Calculated properties

r2SCAN meta-GGA run on AgBaP (space group #194), (11-24) facet finished: surface energy = 0.70 J/m2
r2SCAN meta-GGA run on Ta4Ti2SrN10 (space group #8) finished: density = 8.20 g/cm³, energy above competing phases = 51 meV/atom, cohesive energy = 6.68 eV/atom